| compound | space group | case | theory | result | lab value |
|---|---|---|---|---|---|
| Mn2CoNi | Pmmm, orthorhombic | - | PBE | longest Ni–neighbour distance in the first coordination sphere 2.522 angstrom | - |
| Li3Ag3Sn2 | R3m | +0.5% uniaxial strain along [1-100] | CHGNet 0.3.0 (machine-learned potential) | total energy per atom referenced to zero strain -0.509 meV/atom; uniaxial stress (+ tensile, − compressive) -1.140 GPa | - |
| SrSnHf2O6 | P4/mmm | - | SevenNet-l3i5 (machine-learned potential) | GH 79.92 GPa; VRH Young's modulus 206.3 GPa; elastic modulus C11 327.1 GPa; elastic modulus C12 85.05 GPa; elastic modulus C13 83.52 GPa; elastic modulus C33 319.4 GPa | - |
| La2NiO4 | I4/mmm | - | vdW-DF2 | density of electronic states g(E) within roughly 0.2 eV on either side of the Fermi level 0.293 states/eV per atom; DOS spin polarization near EF -48.93 %; highest spin magnetic moment among all atomic sites 0.872 μB | La2NiO4 (phase not stated): ordered moment = 1.68 μB (for Ni, neutron diffraction) |